Computed values

- MgZrFe4 (space group F-43m): MACE-MPA-0 (machine-learned potential) lowest optical phonon at the zone centre (negative if imaginary) 152.0 cm⁻¹